We ran ωB97X-D3(BJ) on gaseous Co(acac)2⁺ (quintet, cation of: bis(acetylacetonato)cobalt) and found that its Co-O distance (center to ligand) is 1.850 Å, its smallest O-Co-O angle is 94 degrees and its largest O-Co-O angle is 118 degrees.
We ran transition-state theory on r²SCAN+rVV10 on the reaction N-H* + HfCp(NMe2)3 → N-Hf(C5H5)(NMe2)2* + HNMe2 (HfCp(NMe2)3 = (cyclopentadienyl)tris(dimethylamido)hafnium) at a full inhibitor layer of methanesulfonic acid (bound by MeSO3H + NH2* → CH3SO3* + NH3; 3.4 per nm²), less one molecule per cell, on amorphous Si<sub>3</sub>N<sub>4</sub> with 4.3 NH<sub>2</sub> and 4.3 NH per 100 Å² of surface (supercell area 1.16 nm², p<sub>gas</sub> = 10 Pa) (remark: not checked against measurements; a spectator ligand has slipped on or left its metal; its edge-sharing tetrahedra may be unusually reactive; no saddle was found; one patch of a glass that a learned potential made; the products lie above the transition state; the slab has a lower form; with estimated vibrations) and found that its log10 of the net rate per site in s⁻¹, ignoring competing reactions (150 °C) is -17.3, its log10 of the net rate per site in s⁻¹, ignoring competing reactions (250 °C) is -14.8 and its log10 of the net rate per site in s⁻¹, ignoring competing reactions (350 °C) is -13.1.
We ran DD-RSH-CAM on Ta on Al's site in ScAl7N8 (Cm) (an ordered alloy, on the 2a site with 4 N neighbours at a mean 1.91 Å) (remark: spin-orbit coupling matters here, and is left out; less sure for a partly filled d or f shell; a charge may not be stable) and found that its transition level above valence band (-1/-2) is 5.91 eV and its transition level below conduction band (-1/-2) is 0.11 eV.
When the gas-phase dissociative ionization e⁻ + IrCp(NCMe) → Ir(NCMe) + Cp⁺ + 2 e⁻ (NCMe: acetonitrile) is calculated with ωB97M-V//ωB97X-D3(BJ) (remark: not checked against measurements), the thermochemical threshold energy at 0 K is 11.76 eV.
We ran optB88-vdW//rev-vdW-DF2 on the reaction Ru(CH2CHCHCH2)(PhEt)* → Ru(CH2CHCHCH2)* + PhEt* on Ru(0001) precovered with 10.1 H per nm² (1.59 nm² cell, PhEt: ethylbenzene) (remark: the same calculation in rev-vdW-DF2 missed its lab check on clean surfaces' barriers; the barrier may be far too high, as the path may not begin at the reactant's lowest pose; the search may have missed a lower arrangement of the layer; the clean surface was searched harder than the layer) and found that its energy of the transition state less that on the clean surface, both relative to the gas is 0.81 eV.
When the reaction (O)2Hf(C5H5)(NMe2)* + H2O → (O)2Hf(C5H5)(OH)* + HNMe2 (co-reactant's ligand exchange; following O-H* + HfCp(NMe2)3 → O-Hf(C5H5)(NMe2)2* + HNMe2 and then O-H* + O-Hf(C5H5)(NMe2)2* → (O)2Hf(C5H5)(NMe2)* + HNMe2; the grafted Hf is bonded to three O of the surface) on hydroxylated monoclinic HfO2(-111), with 2.3 terminal OH and 2.3 bridging OH per nm² (1.31 nm² cell) is calculated with transition-state theory on rev-vdW-DF2//r²SCAN+rVV10 (remark: r2SCAN+rVV10 missed its lab check on barriers; the barrier may be largely the molecule's release from another site), the log10 of the rate of crossing the barrier in s⁻¹ (from the gas at 1 Torr, per free site, 300 °C) is 4.1, the log10 of the rate of crossing the barrier in s⁻¹ (from the gas at 1 Torr, per free site, 400 °C) is 3.9, the log10 of the rate constant of crossing the barrier in s⁻¹ (from the adsorbed state, 100 °C) is 1.9, the log10 of the rate constant of crossing the barrier in s⁻¹ (from the adsorbed state, 200 °C) is 4.3, the log10 of the rate constant of crossing the barrier in s⁻¹ (from the adsorbed state, 300 °C) is 5.9 and the log10 of the rate constant of crossing the barrier in s⁻¹ (from the adsorbed state, 400 °C) is 7.0.
When the gas-phase reaction TiMe3 → TiMe2 + Me is calculated with a collision-limit estimate on PBE0-D3(BJ) (remark: not checked against measurements), the log10 of an upper bound on the high-pressure rate constant in s⁻¹ (200 °C) is -11.2, the log10 of an upper bound on the high-pressure rate constant in s⁻¹ (300 °C) is -6.1 and the log10 of an upper bound on the high-pressure rate constant in s⁻¹ (400 °C) is -2.6.
We ran RPBE-D3//r²SCAN+rVV10 on InCp adsorbed on amorphous InGaZnO4 with 6.9 OH per nm² (associative (non-dissociative) adsorption at 0.86 nm⁻²) (remark: not checked against measurements; partly dissociated, with a bond stretched by over 18%; one small patch, and a learned potential made the glass; the surface is metastable, as it has a lower form) and found that its adsorption energy (negative if bound) is -0.74 eV.
We ran PBE0-D3(BJ)//ωB97X-D3(BJ) on the gas-phase dissociative ionization e⁻ + SiH3(OSiMe3) → SiH2(OSiMe3) + H⁺ + 2 e⁻ (remark: not checked against measurements) and found that its thermochemical threshold energy at 0 K is 17.36 eV.
When a nitrogen interstitial in wurtzite ZnO (P6<sub>3</sub>mc) (charge 0, Cs symmetry, local vibrational mode: the highest of 3, mainly a stretch of O-N) is calculated with HSE06 at r²SCAN's lattice (remark: its lab check passed, but had no case like this), the harmonic wavenumber is 1196 cm-1.
We ran ωB97M-V//ωB97X-D3(BJ) on gaseous GeFCl3 (name: trichlorofluorogermane) and found that its vertical ionization energy is 12.32 eV.
We ran optB88-vdW//rev-vdW-DF2 on SiHOH(a) → OH(a) + SiH(a) on the molybdenum (110) surface (remark: the same calculation in rev-vdW-DF2 missed its lab check) and found that its activation barrier from the adsorbed reactant is 0.58 eV.